First-principles data

Task: estimate the transition-state theory on ωB97M-V//r2SCAN+rVV10 result for the reaction O-SbCl2* + H → O-SbCl* + HCl (ligand's removal by a hydrogen atom; following O-H* + SbCl3 → O-SbCl2* + HCl; the grafted Sb is bonded to one O of the surface) on α-cristobalite SiO₂(101) with 4.9 Q3 silanols (single Si-OH) per nm² (A = 1.63 nm² per surface cell) (remark: not checked against measurements).
Answer: log10 of the gas-surface reaction rate in s⁻¹ per free site at a reactant gas pressure of 1 Torr and 100 °C 1.0, log10 of the gas-surface reaction rate in s⁻¹ per free site at a reactant gas pressure of 1 Torr and 200 °C 1.9, log10 of the gas-surface reaction rate in s⁻¹ per free site at a reactant gas pressure of 1 Torr and 300 °C 2.5 and log10 of the gas-surface reaction rate in s⁻¹ per free site at a reactant gas pressure of 1 Torr and 400 °C 2.9

Q: What does transition-state theory on RPBE//r2SCAN+rVV10 give for the ligand transfer F* + HI → I* + HF, which hands I to a top Al atom (originally bonded to 6 F) on six-coordinate site of α-AlF₃(011̄2) (surface area of 1.92 nm² per cell) (remark: r2SCAN+rVV10 missed its lab check on barriers; a higher saddle may lie on the way; the barrier may be largely the molecule's release from another site)?
A: The log10 of the rate of passing over the activation barrier in s⁻¹ per available site, gas reactant at 1 Torr, 150 °C is -6.3, the log10 of the rate of passing over the activation barrier in s⁻¹ per available site, gas reactant at 1 Torr, 250 °C is -4.5 and the log10 of the rate of passing over the activation barrier in s⁻¹ per available site, gas reactant at 1 Torr, 350 °C is -3.3.

Task: estimate the transition-state theory on r2SCAN+rVV10 result for the reaction Si-H* + PCl3 → Si-PCl2* + HCl (ligand exchange on a hydrogen-ended surface) on H-saturated Si(100)-2×1 (two H per dimer, one on each Si) (in-plane supercell area of 1.18 nm²) (remark: not checked against measurements; a lower path may exist).
Answer: log10 of the pseudo-first-order rate constant (s⁻¹) for reaction of a free site with the gas at 1 Torr and 100 °C -19.2, log10 of the pseudo-first-order rate constant (s⁻¹) for reaction of a free site with the gas at 1 Torr and 200 °C -14.7, log10 of the pseudo-first-order rate constant (s⁻¹) for reaction of a free site with the gas at 1 Torr and 300 °C -11.8, log10 of the pseudo-first-order rate constant (s⁻¹) for reaction of a free site with the gas at 1 Torr and 400 °C -9.7, log_10 k(100 °C) for barrier crossing by the adsorbed reactant (k in s⁻¹) -11.7 and log_10 k(200 °C) for barrier crossing by the adsorbed reactant (k in s⁻¹) -6.5

Task: estimate the transition-state theory on ωB97M-V//r2SCAN+rVV10 result for the etch step (*N)2(*NH)SiF + HF(g) → (*N)(*NH)SiF2 + *NH (HF breaking the Si-N back bond (to *N)) on β-Si₃N₄(0001) surface with 6.0 NH₂ and 6.0 NH groups per nm² (surface area of 1.50 nm² per cell) (remark: r2SCAN+rVV10 missed its lab check on barriers).
Answer: log10 of the rate of passing over the activation barrier in s⁻¹ per available site, gas reactant at 1 Torr, 250 °C -4.6, log10 of the rate of passing over the activation barrier in s⁻¹ per available site, gas reactant at 1 Torr, 600 °C -2.0, base-10 logarithm of the forward rate constant in s⁻¹ at 25 °C, with the adsorbed state as the initial state -10.2, base-10 logarithm of the forward rate constant in s⁻¹ at 250 °C, with the adsorbed state as the initial state -0.6 and base-10 logarithm of the forward rate constant in s⁻¹ at 600 °C, with the adsorbed state as the initial state 4.5

Q: What does transition-state theory on HSE06-D3(BJ)//r2SCAN+rVV10 give for the reaction In(CH3)3(g) + H* → In(CH3)2* + CH4(g) (exchange with a surface group; the molecule's C atom bonds to the surface group's H atom, and the rest of the molecule stays on the surface) at a surface P atom on InP(001)-(2×2), H-covered (one H atom per surface dimer, 1.39 nm² supercell) (remark: not checked against measurements)?
A: The log10 of the gas-surface reaction rate in s⁻¹ per free site at a reactant gas pressure of 1 Torr and 400 °C is 1.8, the log10 of the gas-surface reaction rate in s⁻¹ per free site at a reactant gas pressure of 1 Torr and 550 °C is 1.6, the log10 of the gas-surface reaction rate in s⁻¹ per free site at a reactant gas pressure of 1 Torr and 700 °C is 1.4, the base-10 logarithm of the rate constant (s⁻¹) at 400 °C, with the adsorbed state as the initial state is 6.1, the base-10 logarithm of the rate constant (s⁻¹) at 550 °C, with the adsorbed state as the initial state is 7.2 and the base-10 logarithm of the rate constant (s⁻¹) at 700 °C, with the adsorbed state as the initial state is 8.0.

Q: What does transition-state theory on r2SCAN+rVV10 give for the reaction SbH3(g) → SbH2* + H* (dissociative adsorption) at the two atoms of one dimer (bare As and bare As) on c(4×4)β reconstruction of clean GaAs(001) (dimer at the centre of its block, simulation cell of 1.28 nm²) (remark: this method missed its lab check on barriers)?
A: The log10 of the gas-surface reaction rate in s⁻¹ per free site at a reactant gas pressure of 1 Torr and 400 °C is -5.3, the log10 of the gas-surface reaction rate in s⁻¹ per free site at a reactant gas pressure of 1 Torr and 550 °C is -3.7, the log10 of the gas-surface reaction rate in s⁻¹ per free site at a reactant gas pressure of 1 Torr and 700 °C is -2.6, the base-10 logarithm of the rate constant (s⁻¹) at 400 °C, with the adsorbed state as the initial state is 2.5, the base-10 logarithm of the rate constant (s⁻¹) at 550 °C, with the adsorbed state as the initial state is 4.4 and the base-10 logarithm of the rate constant (s⁻¹) at 700 °C, with the adsorbed state as the initial state is 5.6.

Q: What does transition-state theory on HSE06-D3(BJ)//r2SCAN+rVV10 give for the etch step ClF3(g) → ClF2 (near the surface, with no covalent bond to it) + F (on 1 Se), where the ClF2 is held as an anion (ClF3 breaking its Cl-F bond) on monolayer WSe2 (simulation cell of 1.51 nm²) (remark: not checked against measurements; its electronic state is in doubt)?
A: The log₁₀[r(1 Torr, 25 °C)/s⁻¹] for reaction from the gas phase (r per free site) is -0.1, the log₁₀[r(1 Torr, 250 °C)/s⁻¹] for reaction from the gas phase (r per free site) is 0.9, the log₁₀[r(1 Torr, 600 °C)/s⁻¹] for reaction from the gas phase (r per free site) is 1.7, the log10 of the forward rate constant (s⁻¹) at 25 °C, starting from the adsorbed reactant is 5.2, the log10 of the forward rate constant (s⁻¹) at 250 °C, starting from the adsorbed reactant is 8.4 and the log10 of the forward rate constant (s⁻¹) at 600 °C, starting from the adsorbed reactant is 10.1.

Q: What does transition-state theory on RPBE//r2SCAN+rVV10 give for the reaction Ga(CH3)3(g) + NH2* → NH(Ga(CH3)2)* + CH4(g) (exchange with a surface group; the two bonds swap partners) at a surface In atom on otherwise clean InN(10-10) (a neighbouring N bears H, 1.61 nm² cell) (remark: not checked against measurements; a barrierless path may exist; a higher saddle may lie on the way; a lower path may exist; the surface rearranged as it relaxed)?
A: The log10 of the gas-surface reaction rate in s⁻¹ per free site at a reactant gas pressure of 1 Torr and 400 °C is -9.4, the log10 of the gas-surface reaction rate in s⁻¹ per free site at a reactant gas pressure of 1 Torr and 550 °C is -7.6, the log10 of the gas-surface reaction rate in s⁻¹ per free site at a reactant gas pressure of 1 Torr and 700 °C is -6.3, the base-10 logarithm of the rate constant (s⁻¹) at 400 °C, with the adsorbed state as the initial state is 1.3, the base-10 logarithm of the rate constant (s⁻¹) at 550 °C, with the adsorbed state as the initial state is 3.6 and the base-10 logarithm of the rate constant (s⁻¹) at 700 °C, with the adsorbed state as the initial state is 5.2.

Q: What does transition-state theory on RPBE//r2SCAN+rVV10 give for the etch step CF4(g) → CF3 (on 1 Pt) + F (on 1 Pt) (CF4 breaking its C-F bond) on clean (111) surface of platinum (surface area of 1.07 nm² per cell) (remark: not checked against measurements; its electronic state is in doubt)?
A: The log10 of the rate of passing over the activation barrier in s⁻¹ per available site, gas reactant at 1 Torr, 25 °C is -43.6, the log10 of the rate of passing over the activation barrier in s⁻¹ per available site, gas reactant at 1 Torr, 250 °C is -23.1 and the log10 of the rate of passing over the activation barrier in s⁻¹ per available site, gas reactant at 1 Torr, 600 °C is -11.9.

Q: What does transition-state theory on rev-vdW-DF2//r2SCAN+rVV10 give for the etch step (*Ge)(*Si)Ge(OH)2 + H2O(g) → (*Ge)Ge(OH)3 + *SiH (H2O breaking the Ge-Si back bond; once the site has reacted with 1 H2O) on dimerized Si₀.₅Ge₀.₅(100)-(2×1) with all dimer atoms singly capped by hydrogen (at the Ge whose 2.40 Å bond ruptures, initially bound to O at 1.79 and 1.80 Å, Si at 2.40 Å and Ge at 2.44 Å, lateral cell area 1.22 nm²) (remark: r2SCAN+rVV10 missed its lab check on barriers; one random arrangement of the alloy)?
A: The log₁₀[r(1 Torr, 25 °C)/s⁻¹] for reaction from the gas phase (r per free site) is -18.0, the log₁₀[r(1 Torr, 250 °C)/s⁻¹] for reaction from the gas phase (r per free site) is -9.5, the log₁₀[r(1 Torr, 600 °C)/s⁻¹] for reaction from the gas phase (r per free site) is -4.8, the log10 of the forward rate constant (s⁻¹) at 25 °C, starting from the adsorbed reactant is -14.6, the log10 of the forward rate constant (s⁻¹) at 250 °C, starting from the adsorbed reactant is -3.2 and the log10 of the forward rate constant (s⁻¹) at 600 °C, starting from the adsorbed reactant is 2.9.

Q: What does transition-state theory on HSE06-D3(BJ)//r2SCAN+rVV10 give for the etch step (*O)SiF3 + HF(g) → *OH + SiF4(g) (HF breaking the last Si-O back bond, with a neighbouring group of the surface as the proton's relay; once the site has reacted with 2 HF; the site also has a dative bond to *NH2) on amorphous Si₂N₂O terminated with 1.7 NH₂, 3.4 OH and 3.4 NH groups per nm² (at the Si initially bonded to F at 1.64, 1.64 and 1.67 Å, N at 1.74 Å and O at 1.77 Å, breaking its 1.77 Å bond, 1.18 nm² cell) (remark: r2SCAN+rVV10 missed its lab check on barriers; a higher saddle may lie on the way; its edge-sharing tetrahedra may be unusually reactive; one patch of a glass that a learned potential made; one site of one small amorphous model; other bonds change too; the reference surface relaxed to a lower form; the surface is metastable, as it has a lower form)?
A: The log₁₀[r(1 Torr, 250 °C)/s⁻¹] for reaction from the gas phase (r per free site) is -5.1, the log₁₀[r(1 Torr, 600 °C)/s⁻¹] for reaction from the gas phase (r per free site) is -2.1, the log10 of the forward rate constant (s⁻¹) at 25 °C, starting from the adsorbed reactant is -12.2, the log10 of the forward rate constant (s⁻¹) at 250 °C, starting from the adsorbed reactant is -1.7 and the log10 of the forward rate constant (s⁻¹) at 600 °C, starting from the adsorbed reactant is 3.8.

Task: estimate the transition-state theory on HSE06-D3(BJ)//r2SCAN+rVV10 result for the etch step (*Ge)GeF3 + HCl(g) → *GeH + GeClF3(g) (HCl breaking the last Ge-Ge back bond; once the site has reacted with 2 HF) on Ge(111), with one H on each top Ge atom (1.25 nm² cell) (remark: r2SCAN+rVV10 missed its lab check on barriers; its electronic state is in doubt).
Answer: log₁₀[r(1 Torr, 25 °C)/s⁻¹] for reaction from the gas phase (r per free site) -26.7, log₁₀[r(1 Torr, 250 °C)/s⁻¹] for reaction from the gas phase (r per free site) -13.9, log₁₀[r(1 Torr, 600 °C)/s⁻¹] for reaction from the gas phase (r per free site) -6.9, log10 of the forward rate constant (s⁻¹) at 25 °C, starting from the adsorbed reactant -22.4, log10 of the forward rate constant (s⁻¹) at 250 °C, starting from the adsorbed reactant -7.5 and log10 of the forward rate constant (s⁻¹) at 600 °C, starting from the adsorbed reactant 0.5